{"formula": "Si-terminated C54 TiSi2(010) under a thin melt-quenched Al2O3 layer", "case": "layer of 49 atoms per nm², mean of 2 samples, cut with its top layer 0.72 Å above the next (Ti) layer, 163 Å² surface cell, with a the shortest axis and c the longest", "xc": "LAK + Boltzmann transport", "remark": "the same calculation in r2SCAN missed its lab check on pure metals; a learned potential made the layer; the bare face reconstructs in this cell", "drift-momentum loss fraction 1 − p on electron scattering (specular = 0)": 0.836, "surface-scattering contribution to the resistivity–thickness product per surface, thick-film limit, averaged over current directions [μΩ cm nm]": 16.19, "thickness-normalized surface resistivity contribution, Δρ·t per surface, thick film, [100] current direction [μΩ cm nm]": 15.57, "thickness-normalized surface resistivity contribution, Δρ·t per surface, thick film, [001] current direction [μΩ cm nm]": 16.84}
{"formula": "amorphous In-Zn oxide (In:Zn = 1:1)", "case": "In atom (neighbours O at 2.11, 2.15, 2.26 and 2.28 Å; H at 1.76 Å; nearest metal Zn at 3.00 Å; 1.76 Å from the defect) at an O vacancy holding one H (charge +1; as H on metal; the missing O was bonded to 3 In and 1 Zn; nearest metals In at 2.0 Å, In at 2.3 Å, In at 2.5 Å, Zn at 2.6 Å and Zn at 2.6 Å)", "xc": "LAK ΔSCF on r2SCAN geometries", "remark": "not checked against measurements; a learned potential made the glass; without the cell's charged background, about 0.2 eV higher per unit of positive charge", "ΔE_B(In 3d) with respect to the pristine-film In average [eV]": -0.01}
{"formula": "reaction Ti(CH3)(Cp)* → Ti(CH3)* + (Cp)* on Si-terminated C54-TiSi2(111)", "xc": "harmonic transition-state theory on RPBE//rev-vdW-DF2", "log10 of the forward rate constant in s⁻¹ at 200 °C": 1.1, "log10 of the forward rate constant in s⁻¹ at 300 °C": 3.4, "log10 of the forward rate constant in s⁻¹ at 400 °C": 5.1}
{"formula": "O at the asymmetric 52.2° grain boundary (3 -4 0)/(2 -11 10) (Σ75) in fcc Cu", "case": "lowest arrangement found, 4.17 solute atoms per nm²", "xc": "r2SCAN + Landauer transport", "remark": "this method missed its lab check on pure metals' clean boundaries; the solute changed the boundary's structure", "added area-specific resistance vs. the undoped boundary [fΩ m²]": 0.484, "RA product [fΩ m²]": 0.680, "average electron reflection coefficient [%]": 44.3, "ballistic Landauer conductance per unit area [×10¹⁵ S/m²]": 0.6511}
{"formula": "amorphous Si3N4 film surface with NH2 and NH site densities of 4.3 and 4.3 nm⁻², respectively", "case": "dicarbonyl(cyclopentadienyl)cobalt adsorbed, lateral cell area: 1.16 nm²", "xc": "transition-state theory on optB88-vdW//r2SCAN+rVV10", "remark": "not checked against measurements; one patch of a glass that a learned potential made; the slab has a lower form", "Arrhenius E_a for molecular desorption at 250 °C [eV]": 0.70, "log10 k_des (k_des in s⁻¹) for desorption of the intact molecule at 150 °C": 8.6, "log10 k_des (k_des in s⁻¹) for desorption of the intact molecule at 250 °C": 10.3, "log10 k_des (k_des in s⁻¹) for desorption of the intact molecule at 350 °C": 11.3, "log10 k_des (k_des in s⁻¹) for desorption of the intact molecule at 450 °C": 12.1}
{"formula": "Ca-substituted polar orthorhombic HfO2 with Ca on 6.25% of cation sites and 3.12% of the O sites vacant to compensate it", "case": "stress-free, one Hf30Ca2O62 SQS, monodomain, 1 = long axis, 3 = polarization direction with fluorite as the nonpolar reference", "xc": "r2SCAN+rVV10", "remark": "not checked against measurements", "e33 [C/m²]": -1.19, "e31 [C/m²]": -1.13, "e32 [C/m²]": -1.42, "e15 [C/m²]": -0.18, "e24 [C/m²]": 0.53}
{"formula": "reaction GaCl(NH2)2(g) + e⁻ → Ga(NH2)2⁺(g) + Cl(g) + 2e⁻", "xc": "CCSD(T)//ωB97X-D3(BJ)", "remark": "not checked against measurements", "E_th (thermochemical, 0 K) [eV]": 11.24}
{"formula": "CHNH on Al/Ni-terminated NiAl(110)", "xc": "rev-vdW-DF2", "remark": "this method missed its lab check", "energy of formation from CH4(g), NH3(g) and H2(g) [eV]": 1.47}